Relaxed structures from a DFT study of these cases:
- Mo(CO)6 adsorbed on GaN(0001), with OH on three in four of the top Ga atoms and H2O on the rest
- the reaction Mo(CO)6 → Mo(CO)5* + CO on GaN(0001), with OH on three in four of the top Ga atoms and H2O on the rest

They can include metastable forms and reference structures, such as a clean host or a free molecule. Learned potentials proposed many of the starting structures, and made any amorphous part.

A slab (C6Ga48H24MoN48O18), relaxed in r2SCAN+rVV10 with the first 57 atoms held:
145
Lattice="11.0056 0 0 -5.5028 9.5311 0 0 0 32.5" pbc="T T F"
H 1.828 0.011 6
H -0.904 1.588 6.001
H 1.827 3.166 6.001
H 7.331 3.188 6
H 4.599 4.765 6.001
H 7.33 6.343 6
H 1.828 6.365 6.001
H -0.904 7.942 6.001
H 1.828 9.52 6.001
N 7.339 0.003 7.021
N 4.586 1.588 6.954
N 10.085 1.588 7.021
N 1.836 3.18 7.021
N 7.339 3.174 7.02
N -0.917 4.766 6.954
N 4.582 4.765 7.021
N -3.667 6.357 7.02
N 1.836 6.351 7.021
N -0.921 7.942 7.021
N 4.586 7.942 6.954
N -3.667 9.528 7.02
Ga 3.708 0.068 7.604
Ga 0.917 1.588 7.64
Ga 6.341 1.589 7.604
Ga 3.708 3.109 7.604
Ga -1.795 3.245 7.604
Ga 0.839 4.766 7.604
Ga 6.42 4.765 7.64
Ga -1.795 6.286 7.604
Ga 3.708 6.422 7.604
Ga 0.917 7.942 7.64
Ga 6.342 7.943 7.604
Ga 3.708 9.463 7.604
N 3.668 0 9.56
N 9.171 0 9.56
N 0.917 1.588 9.56
N 6.42 1.588 9.56
N -1.834 3.177 9.56
N 3.668 3.177 9.56
N 0.917 4.766 9.56
N 6.42 4.766 9.56
N -1.834 6.354 9.56
N 3.668 6.354 9.56
N -4.586 7.943 9.56
N 0.917 7.943 9.56
Ga 1.834 0 10.198
Ga 7.337 0 10.198
Ga -0.917 1.588 10.198
Ga 4.586 1.588 10.198
Ga 1.834 3.177 10.198
Ga 7.337 3.177 10.198
Ga -0.917 4.766 10.198
Ga 4.586 4.766 10.198
Ga -3.668 6.354 10.198
Ga 1.834 6.354 10.198
Ga -0.917 7.943 10.198
Ga 4.586 7.943 10.198
N -0.914 1.603 12.134
N 1.836 3.172 12.143
N 7.335 3.163 12.143
N -0.917 4.774 12.143
N 4.587 4.77 12.142
N 7.34 6.341 12.133
N 1.828 6.356 12.142
N -0.912 7.943 12.145
N 4.586 7.955 12.136
N -3.667 9.526 12.132
N 1.825 9.526 12.149
N 4.588 1.59 12.152
Ga 9.168 0.021 12.771
Ga 0.917 1.576 12.779
Ga 6.418 1.58 12.82
Ga -1.834 3.191 12.795
Ga 3.672 3.178 12.782
Ga 0.913 4.763 12.789
Ga 6.429 4.753 12.782
Ga -1.835 6.358 12.803
Ga 3.664 6.368 12.764
Ga -4.579 7.931 12.769
Ga 0.914 7.938 12.818
Ga -1.836 9.529 12.791
N 3.657 0.001 14.725
N 9.181 0.04 14.706
N 0.928 1.568 14.712
N -1.837 3.205 14.732
N 3.673 3.198 14.749
N 6.423 4.737 14.714
N 0.921 4.751 14.738
N -1.848 6.362 14.746
N 3.675 6.387 14.708
N 6.425 7.918 14.702
N 6.412 1.565 14.788
N 0.917 7.922 14.771
Ga 1.828 3.161 15.301
Ga 4.6 4.793 15.278
Ga 4.599 7.979 15.266
Ga -0.904 1.626 15.362
Ga 4.565 1.579 15.387
Ga 7.348 3.162 15.405
Ga -0.922 4.783 15.405
Ga 1.848 6.335 15.392
Ga 7.326 6.336 15.382
Ga -0.935 7.949 15.4
Ga -3.672 9.508 15.372
Ga 1.859 9.507 15.402
O 4.256 1.677 17.211
O -0.644 1.848 17.166
O 1.922 2.852 17.225
O 7.516 3.217 17.234
O -0.778 5.133 17.2
O 4.617 5.059 17.191
O 2.205 6.108 17.187
O 6.987 6.242 17.201
O -1.027 8.184 17.215
O 4.664 8.23 17.187
O -3.961 9.389 17.195
O 2.264 9.377 17.197
H 2.772 2.313 17.395
H 3.756 5.526 17.429
H 5.441 5.61 17.4
H 3.833 8.743 17.421
H 5.516 8.746 17.388
H 1.12 2.331 17.484
H 4.318 0.787 17.595
H 9.523 2.077 17.593
H 7.499 5.5 17.561
H 1.446 5.699 17.625
H -3.322 8.764 17.57
H 6.772 2.767 17.655
H -0.878 4.346 17.746
H -0.975 7.324 17.655
H 1.569 8.938 17.702
O 5.963 0.605 19.605
O -1.316 3.394 19.743
O 5.561 5.244 19.99
C 6.373 1.442 20.263
C 8.745 3.202 20.359
C 6.1 4.387 20.515
Mo 7.091 2.895 21.527
C 8.11 1.44 22.559
C 5.433 2.622 22.714
C 7.796 4.307 22.842
O 8.686 0.635 23.126
O 4.507 2.477 23.365
O -2.817 5.092 23.571

A slab (C6Ga48H24MoN48O18), relaxed in r2SCAN+rVV10 with the first 57 atoms held:
145
Lattice="11.0056 0 0 -5.5028 9.5311 0 0 0 32.5" pbc="T T F"
H 1.828 0.011 6
H -0.904 1.588 6.001
H 1.827 3.166 6.001
H 7.331 3.188 6
H 4.599 4.765 6.001
H 7.33 6.343 6
H 1.828 6.365 6.001
H -0.904 7.942 6.001
H 1.828 9.52 6.001
N 7.339 0.003 7.021
N 4.586 1.588 6.954
N 10.085 1.588 7.021
N 1.836 3.18 7.021
N 7.339 3.174 7.02
N -0.917 4.766 6.954
N 4.582 4.765 7.021
N -3.667 6.357 7.02
N 1.836 6.351 7.021
N -0.921 7.942 7.021
N 4.586 7.942 6.954
N -3.667 9.528 7.02
Ga 3.708 0.068 7.604
Ga 0.917 1.588 7.64
Ga 6.341 1.589 7.604
Ga 3.708 3.109 7.604
Ga -1.795 3.245 7.604
Ga 0.839 4.766 7.604
Ga 6.42 4.765 7.64
Ga -1.795 6.286 7.604
Ga 3.708 6.422 7.604
Ga 0.917 7.942 7.64
Ga 6.342 7.943 7.604
Ga 3.708 9.463 7.604
N 3.668 0 9.56
N 9.171 0 9.56
N 0.917 1.588 9.56
N 6.42 1.588 9.56
N -1.834 3.177 9.56
N 3.668 3.177 9.56
N 0.917 4.766 9.56
N 6.42 4.766 9.56
N -1.834 6.354 9.56
N 3.668 6.354 9.56
N -4.586 7.943 9.56
N 0.917 7.943 9.56
Ga 1.834 0 10.198
Ga 7.337 0 10.198
Ga -0.917 1.588 10.198
Ga 4.586 1.588 10.198
Ga 1.834 3.177 10.198
Ga 7.337 3.177 10.198
Ga -0.917 4.766 10.198
Ga 4.586 4.766 10.198
Ga -3.668 6.354 10.198
Ga 1.834 6.354 10.198
Ga -0.917 7.943 10.198
Ga 4.586 7.943 10.198
N -0.913 1.601 12.133
N 1.836 3.172 12.142
N 7.337 3.162 12.144
N -0.917 4.773 12.141
N 4.586 4.77 12.142
N 7.339 6.341 12.132
N 1.828 6.357 12.142
N -0.912 7.941 12.145
N 4.585 7.955 12.136
N -3.667 9.525 12.13
N 4.59 1.591 12.153
N 1.823 9.527 12.152
Ga 9.167 0.021 12.773
Ga 0.919 1.575 12.778
Ga 6.418 1.582 12.828
Ga -1.831 3.189 12.793
Ga 3.671 3.177 12.785
Ga 0.914 4.764 12.786
Ga 6.428 4.753 12.78
Ga -1.837 6.357 12.801
Ga 3.664 6.369 12.764
Ga -4.579 7.931 12.767
Ga 0.914 7.938 12.821
Ga -1.835 9.529 12.788
N 3.659 0 14.718
N 9.179 0.039 14.708
N 0.931 1.567 14.708
N -1.828 3.201 14.729
N 6.422 4.735 14.711
N 0.922 4.753 14.731
N -1.853 6.358 14.743
N 3.676 6.389 14.71
N 6.425 7.919 14.699
N 6.413 1.57 14.804
N 3.67 3.198 14.752
N 0.916 7.92 14.778
Ga 1.824 3.162 15.305
Ga 4.599 4.791 15.277
Ga 4.6 7.981 15.267
Ga -0.9 1.622 15.364
Ga 4.558 1.578 15.398
Ga 7.356 3.167 15.4
Ga -0.914 4.782 15.398
Ga 1.851 6.332 15.391
Ga 7.321 6.338 15.381
Ga -0.941 7.947 15.395
Ga -3.668 9.508 15.371
Ga 1.857 9.506 15.412
O 4.212 1.655 17.209
O -0.6 1.787 17.17
O 1.863 2.855 17.227
O 7.629 3.335 17.214
O -0.693 5.072 17.2
O 4.621 5.07 17.188
O 2.177 6.05 17.187
O 6.977 6.216 17.2
O -1.077 8.186 17.207
O 4.678 8.228 17.189
O -3.95 9.358 17.192
O 2.268 9.382 17.204
H 2.691 2.299 17.413
H 1.024 2.351 17.444
H 3.746 5.511 17.422
H 5.435 5.646 17.379
H 5.545 8.731 17.384
H 3.861 8.759 17.427
H 7.392 5.391 17.507
H 4.275 0.761 17.584
H 9.613 2.1 17.626
H 1.422 5.577 17.57
H -3.286 8.751 17.555
H 6.957 2.891 17.744
H -1.259 4.488 17.717
H -0.972 7.335 17.653
H 1.594 8.93 17.725
O 0.923 7.708 19.585
O 3.553 3.816 19.744
O -1.068 3.489 19.802
C 1.011 6.753 20.204
C 2.682 4.289 20.306
C -0.258 4.078 20.353
Mo 1.156 5.106 21.424
C 2.561 6.113 22.537
C -0.335 5.892 22.595
C 1.305 3.508 22.706
O -1.164 6.327 23.248
O 3.342 6.669 23.155
O 1.391 2.626 23.425

A slab (C6Ga48H24MoN48O18), relaxed in r2SCAN+rVV10 with the first 57 atoms held:
145
Lattice="11.0056 0 0 -5.5028 9.5311 0 0 0 32.5" pbc="T T F"
H 1.828 0.011 6
H -0.904 1.588 6.001
H 1.827 3.166 6.001
H 7.331 3.188 6
H 4.599 4.765 6.001
H 7.33 6.343 6
H 1.828 6.365 6.001
H -0.904 7.942 6.001
H 1.828 9.52 6.001
N 7.339 0.003 7.021
N 4.586 1.588 6.954
N 10.085 1.588 7.021
N 1.836 3.18 7.021
N 7.339 3.174 7.02
N -0.917 4.766 6.954
N 4.582 4.765 7.021
N -3.667 6.357 7.02
N 1.836 6.351 7.021
N -0.921 7.942 7.021
N 4.586 7.942 6.954
N -3.667 9.528 7.02
Ga 3.708 0.068 7.604
Ga 0.917 1.588 7.64
Ga 6.341 1.589 7.604
Ga 3.708 3.109 7.604
Ga -1.795 3.245 7.604
Ga 0.839 4.766 7.604
Ga 6.42 4.765 7.64
Ga -1.795 6.286 7.604
Ga 3.708 6.422 7.604
Ga 0.917 7.942 7.64
Ga 6.342 7.943 7.604
Ga 3.708 9.463 7.604
N 3.668 0 9.56
N 9.171 0 9.56
N 0.917 1.588 9.56
N 6.42 1.588 9.56
N -1.834 3.177 9.56
N 3.668 3.177 9.56
N 0.917 4.766 9.56
N 6.42 4.766 9.56
N -1.834 6.354 9.56
N 3.668 6.354 9.56
N -4.586 7.943 9.56
N 0.917 7.943 9.56
Ga 1.834 0 10.198
Ga 7.337 0 10.198
Ga -0.917 1.588 10.198
Ga 4.586 1.588 10.198
Ga 1.834 3.177 10.198
Ga 7.337 3.177 10.198
Ga -0.917 4.766 10.198
Ga 4.586 4.766 10.198
Ga -3.668 6.354 10.198
Ga 1.834 6.354 10.198
Ga -0.917 7.943 10.198
Ga 4.586 7.943 10.198
N -0.913 1.601 12.133
N 1.836 3.172 12.142
N 7.337 3.162 12.145
N -0.917 4.774 12.141
N 4.586 4.77 12.142
N 7.339 6.341 12.132
N 1.828 6.357 12.142
N -0.912 7.941 12.145
N 4.585 7.955 12.136
N -3.667 9.525 12.13
N 4.59 1.591 12.153
N 1.823 9.527 12.152
Ga 9.167 0.021 12.773
Ga 0.919 1.575 12.778
Ga 6.418 1.582 12.828
Ga -1.831 3.189 12.793
Ga 3.671 3.177 12.785
Ga 0.913 4.764 12.786
Ga 6.428 4.753 12.78
Ga -1.837 6.357 12.801
Ga 3.664 6.369 12.764
Ga -4.579 7.932 12.767
Ga 0.914 7.938 12.821
Ga -1.835 9.529 12.789
N 3.658 0.001 14.719
N 9.178 0.039 14.708
N 0.93 1.567 14.709
N -1.828 3.201 14.73
N 6.421 4.735 14.711
N 0.922 4.754 14.731
N -1.853 6.358 14.743
N 3.676 6.389 14.709
N 6.425 7.919 14.7
N 6.413 1.57 14.804
N 3.669 3.198 14.752
N 0.916 7.921 14.777
Ga 1.824 3.163 15.304
Ga 4.599 4.791 15.277
Ga 4.6 7.981 15.267
Ga -0.901 1.622 15.364
Ga 4.558 1.579 15.398
Ga 7.356 3.167 15.4
Ga -0.914 4.782 15.399
Ga 1.851 6.333 15.39
Ga 7.32 6.338 15.381
Ga -0.941 7.947 15.395
Ga -3.669 9.509 15.371
Ga 1.857 9.505 15.412
O 4.213 1.658 17.21
O -0.603 1.786 17.17
O 1.864 2.856 17.225
O 7.628 3.333 17.214
O -0.692 5.073 17.2
O 4.615 5.069 17.189
O 2.175 6.053 17.187
O 6.976 6.217 17.2
O -1.072 8.188 17.207
O 4.676 8.227 17.189
O -3.951 9.359 17.192
O 2.265 9.378 17.204
H 2.695 2.301 17.412
H 1.027 2.35 17.445
H 3.739 5.51 17.421
H 5.427 5.646 17.382
H 5.54 8.732 17.384
H 3.857 8.757 17.426
H 7.389 5.392 17.508
H 4.275 0.765 17.586
H 9.61 2.099 17.626
H 1.419 5.582 17.569
H -3.291 8.75 17.556
H 6.956 2.888 17.744
H -1.257 4.489 17.719
H -0.967 7.337 17.654
H 1.59 8.921 17.721
O 0.898 7.685 19.6
O 3.512 3.812 19.746
O -1.1 3.483 19.799
C 0.98 6.734 20.227
C 2.644 4.276 20.32
C -0.293 4.065 20.362
Mo 1.117 5.085 21.445
C -0.38 5.866 22.61
C 2.517 6.087 22.569
C 1.258 3.478 22.717
O 3.295 6.642 23.192
O -1.214 6.298 23.259
O 1.337 2.588 23.427

A slab (C6Ga48H24MoN48O18), relaxed in r2SCAN+rVV10 with the first 57 atoms held:
145
Lattice="11.0056 0 0 -5.5028 9.5311 0 0 0 32.5" pbc="T T F"
H 1.828 0.011 6
H -0.904 1.588 6.001
H 1.827 3.166 6.001
H 7.331 3.188 6
H 4.599 4.765 6.001
H 7.33 6.343 6
H 1.828 6.365 6.001
H -0.904 7.942 6.001
H 1.828 9.52 6.001
N 7.339 0.003 7.021
N 4.586 1.588 6.954
N 10.085 1.588 7.021
N 1.836 3.18 7.021
N 7.339 3.174 7.02
N -0.917 4.766 6.954
N 4.582 4.765 7.021
N -3.667 6.357 7.02
N 1.836 6.351 7.021
N -0.921 7.942 7.021
N 4.586 7.942 6.954
N -3.667 9.528 7.02
Ga 3.708 0.068 7.604
Ga 0.917 1.588 7.64
Ga 6.341 1.589 7.604
Ga 3.708 3.109 7.604
Ga -1.795 3.245 7.604
Ga 0.839 4.766 7.604
Ga 6.42 4.765 7.64
Ga -1.795 6.286 7.604
Ga 3.708 6.422 7.604
Ga 0.917 7.942 7.64
Ga 6.342 7.943 7.604
Ga 3.708 9.463 7.604
N 3.668 0 9.56
N 9.171 0 9.56
N 0.917 1.588 9.56
N 6.42 1.588 9.56
N -1.834 3.177 9.56
N 3.668 3.177 9.56
N 0.917 4.766 9.56
N 6.42 4.766 9.56
N -1.834 6.354 9.56
N 3.668 6.354 9.56
N -4.586 7.943 9.56
N 0.917 7.943 9.56
Ga 1.834 0 10.198
Ga 7.337 0 10.198
Ga -0.917 1.588 10.198
Ga 4.586 1.588 10.198
Ga 1.834 3.177 10.198
Ga 7.337 3.177 10.198
Ga -0.917 4.766 10.198
Ga 4.586 4.766 10.198
Ga -3.668 6.354 10.198
Ga 1.834 6.354 10.198
Ga -0.917 7.943 10.198
Ga 4.586 7.943 10.198
N -0.913 1.601 12.131
N 1.837 3.173 12.143
N 7.336 3.163 12.145
N -0.916 4.776 12.141
N 4.586 4.769 12.143
N 7.338 6.34 12.133
N 1.828 6.357 12.141
N -0.913 7.942 12.145
N 4.584 7.955 12.135
N -3.666 9.525 12.13
N 4.59 1.591 12.154
N 1.823 9.529 12.151
Ga 9.167 0.022 12.773
Ga 0.918 1.575 12.776
Ga 6.418 1.583 12.828
Ga -1.83 3.191 12.79
Ga 3.671 3.177 12.786
Ga 0.914 4.764 12.787
Ga 6.427 4.753 12.784
Ga -1.838 6.359 12.803
Ga 3.664 6.368 12.764
Ga -4.58 7.931 12.767
Ga 0.914 7.938 12.817
Ga -1.835 9.528 12.791
N 9.178 0.041 14.707
N 0.93 1.566 14.706
N -1.825 3.203 14.722
N 6.419 4.734 14.718
N 0.922 4.754 14.733
N -1.854 6.361 14.747
N 3.675 6.387 14.709
N 6.422 7.917 14.699
N -1.844 9.53 14.724
N 6.412 1.572 14.805
N 3.671 3.196 14.755
N 0.917 7.922 14.768
Ga 1.823 3.162 15.301
Ga 4.596 4.792 15.283
Ga 4.596 7.981 15.266
Ga -0.899 1.625 15.362
Ga 4.56 1.578 15.4
Ga 7.363 3.167 15.4
Ga -0.918 4.782 15.403
Ga 1.847 6.336 15.388
Ga 7.318 6.338 15.385
Ga -0.935 7.946 15.399
Ga -3.672 9.506 15.367
Ga 1.856 9.506 15.407
O 4.211 1.629 17.22
O -0.633 1.818 17.171
O 1.89 2.839 17.219
O 7.688 3.314 17.204
O -0.695 5.115 17.191
O 4.575 5.072 17.2
O 2.191 6.102 17.187
O 6.962 6.236 17.201
O -0.997 8.194 17.214
O 4.654 8.231 17.188
O -3.984 9.383 17.184
O 2.241 9.364 17.205
H 2.716 2.265 17.388
H 3.693 5.538 17.402
H 5.386 5.64 17.402
H 3.825 8.746 17.422
H 5.509 8.75 17.382
H 1.052 2.351 17.453
H 7.415 5.445 17.536
H 4.267 0.722 17.565
H 9.554 2.139 17.577
H 1.441 5.663 17.618
H -3.349 8.775 17.59
H -1.175 4.492 17.746
H -0.956 7.334 17.658
H 1.558 8.875 17.678
H 6.985 2.971 17.766
O 5.836 3.531 19.593
O 2.911 0.09 19.849
O 1.201 4.519 19.753
C 4.911 3.292 20.22
C 1.98 3.897 20.309
C 3.034 1.088 20.39
Mo 3.329 2.83 21.443
C 3.69 4.53 22.536
C 4.618 1.813 22.669
C 1.794 2.32 22.71
O 3.905 5.468 23.149
O 5.326 1.252 23.366
O 0.951 2.027 23.421

A slab (C6Ga48H24MoN48O18), relaxed in r2SCAN+rVV10 with the first 57 atoms held:
145
Lattice="11.0056 0 0 -5.5028 9.5311 0 0 0 32.5" pbc="T T F"
H 1.828 0.011 6
H -0.904 1.588 6.001
H 1.827 3.166 6.001
H 7.331 3.188 6
H 4.599 4.765 6.001
H 7.33 6.343 6
H 1.828 6.365 6.001
H -0.904 7.942 6.001
H 1.828 9.52 6.001
N 7.339 0.003 7.021
N 4.586 1.588 6.954
N 10.085 1.588 7.021
N 1.836 3.18 7.021
N 7.339 3.174 7.02
N -0.917 4.766 6.954
N 4.582 4.765 7.021
N -3.667 6.357 7.02
N 1.836 6.351 7.021
N -0.921 7.942 7.021
N 4.586 7.942 6.954
N -3.667 9.528 7.02
Ga 3.708 0.068 7.604
Ga 0.917 1.588 7.64
Ga 6.341 1.589 7.604
Ga 3.708 3.109 7.604
Ga -1.795 3.245 7.604
Ga 0.839 4.766 7.604
Ga 6.42 4.765 7.64
Ga -1.795 6.286 7.604
Ga 3.708 6.422 7.604
Ga 0.917 7.942 7.64
Ga 6.342 7.943 7.604
Ga 3.708 9.463 7.604
N 3.668 0 9.56
N 9.171 0 9.56
N 0.917 1.588 9.56
N 6.42 1.588 9.56
N -1.834 3.177 9.56
N 3.668 3.177 9.56
N 0.917 4.766 9.56
N 6.42 4.766 9.56
N -1.834 6.354 9.56
N 3.668 6.354 9.56
N -4.586 7.943 9.56
N 0.917 7.943 9.56
Ga 1.834 0 10.198
Ga 7.337 0 10.198
Ga -0.917 1.588 10.198
Ga 4.586 1.588 10.198
Ga 1.834 3.177 10.198
Ga 7.337 3.177 10.198
Ga -0.917 4.766 10.198
Ga 4.586 4.766 10.198
Ga -3.668 6.354 10.198
Ga 1.834 6.354 10.198
Ga -0.917 7.943 10.198
Ga 4.586 7.943 10.198
N 7.327 0 12.148
N -0.911 1.601 12.13
N 1.843 3.173 12.144
N -0.915 4.775 12.138
N 4.589 4.768 12.149
N 7.336 6.338 12.136
N 1.829 6.356 12.139
N -0.914 7.941 12.139
N 4.582 7.953 12.134
N -3.669 9.522 12.126
N 4.588 1.593 12.158
N 7.334 3.168 12.151
Ga 9.168 0.02 12.77
Ga 0.922 1.575 12.773
Ga 6.417 1.583 12.827
Ga -1.829 3.191 12.786
Ga 3.675 3.181 12.802
Ga 0.915 4.763 12.783
Ga 6.425 4.756 12.802
Ga -1.838 6.358 12.797
Ga 3.665 6.367 12.769
Ga 0.913 7.94 12.805
Ga 6.422 7.93 12.768
Ga -1.839 9.526 12.782
N 9.176 0.043 14.704
N 0.936 1.565 14.699
N -1.824 3.203 14.719
N 0.923 4.752 14.727
N -1.849 6.359 14.736
N 3.67 6.387 14.711
N 6.414 7.915 14.696
N -1.855 9.519 14.709
N 6.408 1.575 14.804
N 3.677 3.199 14.783
N 6.419 4.744 14.755
N 0.911 7.928 14.751
Ga -0.894 1.621 15.347
Ga 1.822 3.161 15.309
Ga 4.595 4.803 15.339
Ga 4.591 7.982 15.275
Ga 4.543 1.558 15.391
Ga 7.357 3.174 15.4
Ga -0.915 4.785 15.399
Ga 1.835 6.345 15.369
Ga 7.333 6.35 15.394
Ga -0.935 7.944 15.386
Ga -3.68 9.501 15.372
Ga 1.851 9.505 15.396
O 4.041 1.482 17.208
O -0.572 1.818 17.153
O 1.754 2.884 17.227
O 8.02 3.255 17.239
O -0.689 5.218 17.168
O 4.411 5.164 17.23
O 2.12 6.196 17.187
O 7.015 6.329 17.206
O -1.009 8.23 17.194
O 4.65 8.241 17.188
O -4.003 9.372 17.186
O 2.225 9.419 17.19
H 0.855 2.417 17.396
O 5.936 2.971 17.395
H 3.506 5.648 17.396
H 5.508 8.761 17.385
H 4.088 0.558 17.526
H 2.495 2.257 17.453
H 3.833 8.752 17.452
H 9.653 2.169 17.604
H 5.19 5.665 17.561
H 1.363 5.754 17.604
H -3.445 8.675 17.563
H 5.155 2.406 17.724
H -3.293 5.873 17.691
H -0.896 7.4 17.677
H 1.541 8.965 17.697
H -0.971 4.553 17.804
C 7.079 2.956 18.074
O 9.328 0.233 19.852
C 8.583 1.096 19.975
O 4.922 0.473 20.096
O -1.229 4.585 20.125
C 5.742 1.273 20.152
Mo 7.265 2.64 20.222
C -2.153 3.903 20.198
C 5.949 4.204 20.396
O 5.222 5.087 20.437
C 7.391 2.452 22.249
O 7.462 2.359 23.388

A slab (C6Ga48H24MoN48O18), relaxed in r2SCAN+rVV10 with the first 57 atoms held:
145
Lattice="11.0056 0 0 -5.5028 9.5311 0 0 0 32.5" pbc="T T F"
H 1.828 0.011 6
H -0.904 1.588 6.001
H 1.827 3.166 6.001
H 7.331 3.188 6
H 4.599 4.765 6.001
H 7.33 6.343 6
H 1.828 6.365 6.001
H -0.904 7.942 6.001
H 1.828 9.52 6.001
N 7.339 0.003 7.021
N 4.586 1.588 6.954
N 10.085 1.588 7.021
N 1.836 3.18 7.021
N 7.339 3.174 7.02
N -0.917 4.766 6.954
N 4.582 4.765 7.021
N -3.667 6.357 7.02
N 1.836 6.351 7.021
N -0.921 7.942 7.021
N 4.586 7.942 6.954
N -3.667 9.528 7.02
Ga 3.708 0.068 7.604
Ga 0.917 1.588 7.64
Ga 6.341 1.589 7.604
Ga 3.708 3.109 7.604
Ga -1.795 3.245 7.604
Ga 0.839 4.766 7.604
Ga 6.42 4.765 7.64
Ga -1.795 6.286 7.604
Ga 3.708 6.422 7.604
Ga 0.917 7.942 7.64
Ga 6.342 7.943 7.604
Ga 3.708 9.463 7.604
N 3.668 0 9.56
N 9.171 0 9.56
N 0.917 1.588 9.56
N 6.42 1.588 9.56
N -1.834 3.177 9.56
N 3.668 3.177 9.56
N 0.917 4.766 9.56
N 6.42 4.766 9.56
N -1.834 6.354 9.56
N 3.668 6.354 9.56
N -4.586 7.943 9.56
N 0.917 7.943 9.56
Ga 1.834 0 10.198
Ga 7.337 0 10.198
Ga -0.917 1.588 10.198
Ga 4.586 1.588 10.198
Ga 1.834 3.177 10.198
Ga 7.337 3.177 10.198
Ga -0.917 4.766 10.198
Ga 4.586 4.766 10.198
Ga -3.668 6.354 10.198
Ga 1.834 6.354 10.198
Ga -0.917 7.943 10.198
Ga 4.586 7.943 10.198
N -0.913 1.602 12.132
N 1.836 3.173 12.142
N 7.337 3.164 12.145
N -0.917 4.774 12.142
N 4.586 4.769 12.142
N 7.339 6.34 12.133
N 1.828 6.357 12.141
N -0.913 7.941 12.145
N 4.585 7.955 12.135
N -3.666 9.526 12.13
N 4.591 1.591 12.153
N 1.823 9.528 12.15
Ga 9.167 0.022 12.77
Ga 0.918 1.576 12.778
Ga 6.419 1.583 12.826
Ga -1.831 3.19 12.794
Ga 3.671 3.177 12.785
Ga 0.914 4.764 12.787
Ga 6.426 4.753 12.783
Ga -1.838 6.357 12.805
Ga 3.664 6.368 12.764
Ga -4.578 7.931 12.764
Ga 0.913 7.938 12.819
Ga -1.834 9.529 12.789
N 3.662 -0.001 14.721
N 9.178 0.041 14.703
N 0.93 1.566 14.709
N -1.829 3.202 14.731
N 6.418 4.736 14.716
N 0.923 4.754 14.732
N -1.855 6.359 14.749
N 3.675 6.388 14.709
N 6.424 7.919 14.695
N 6.415 1.571 14.802
N 3.67 3.196 14.75
N 0.916 7.922 14.772
Ga 1.824 3.162 15.304
Ga 4.594 4.791 15.283
Ga 4.598 7.982 15.258
Ga -0.9 1.622 15.367
Ga 4.561 1.579 15.396
Ga 7.356 3.168 15.4
Ga -0.913 4.78 15.404
Ga 1.847 6.335 15.39
Ga 7.315 6.339 15.385
Ga -0.937 7.946 15.401
Ga -3.667 9.508 15.362
Ga 1.858 9.506 15.407
O 4.236 1.657 17.214
O -0.619 1.781 17.174
O 1.897 2.867 17.221
O 7.611 3.331 17.22
O -0.651 5.082 17.192
O 4.563 5.058 17.199
O 2.18 6.106 17.189
O 6.966 6.223 17.204
O -1.036 8.191 17.216
O 4.688 8.244 17.176
O -3.931 9.34 17.186
O 2.257 9.379 17.204
H 2.726 2.313 17.413
H 3.681 5.516 17.417
H 5.358 5.635 17.41
H 5.559 8.74 17.366
H 3.873 8.772 17.42
H 1.07 2.381 17.485
H 7.36 5.385 17.505
H -3.266 8.723 17.529
H 4.294 0.761 17.581
H 9.586 2.112 17.603
H 1.433 5.652 17.608
H 6.937 2.869 17.733
H -0.954 7.336 17.662
H 1.595 8.869 17.686
H -1.255 4.59 17.758
O -2.029 6.584 19.663
O 1.25 1.301 19.835
O 4.417 6.65 19.762
C 1.248 0.279 20.34
C -2.831 7.142 20.254
C 5.258 7.183 20.321
Mo -4.248 8.055 21.429
C 6.764 6.399 22.634
C -2.749 8.85 22.58
C 5.343 8.893 22.657
O -1.911 9.281 23.225
O 6.768 5.486 23.319
O 4.554 9.348 23.345
